Computed values

With ωB97X-D3(BJ), we obtain for the gas-phase ligand exchange via proton transfer HfI4 + CH3C(O)OH → Hf(CH3C(O)O)I3 + HI a length of the first reactant's hafnium–iodine bond undergoing reaction of 2.64 angstrom, a Mayer bond order of the reacting Hf-I bond in the first reactant of 1.26, a Hf Hirshfeld charge (first reactant) of 0.39 e, a d(H–O) of the reacting bond in the second reactant of 0.97 angstrom and a MBO of the reacting H–O bond in reactant 2 of 0.95.
With ωB97X-D3(BJ), we obtain for the pre-reaction complex of the gas-phase protolysis Hf(NH2)2I2 + NH3 → Hf(NH2)3I + HI (S = 0) a scissile Hf–I bond distance of 2.74 angstrom, a Mayer bond order of the reaction's scissile Hf–I bond of 0.95, a scissile H–N bond distance of 1.02 angstrom, a Mayer bond order of the reaction's scissile H–N bond of 0.97, a d(Hf–N) for the bond formed by the reaction of 2.45 angstrom and a hafnium-nitrogen bond order from Mayer analysis for the bond that the reaction forms of 0.32.
With ωB97X-D3(BJ), we obtain for the transition state for the gas-phase ligand-exchange reaction HfI4 + BCl3 → HfClI3 + BCl2I (reaction step 2 of 2 on the singlet potential energy surface) a scissile Hf–I bond distance of 2.98 angstrom, a Mayer bond order of the reaction's scissile Hf–I bond of 0.49, a scissile B–Cl bond distance of 2.45 angstrom, a Mayer bond order of the reaction's scissile B–Cl bond of 0.33, a d(Hf–Cl) for the bond formed by the reaction of 2.42 angstrom and a hafnium-chlorine bond order from Mayer analysis for the bond that the reaction forms of 0.86.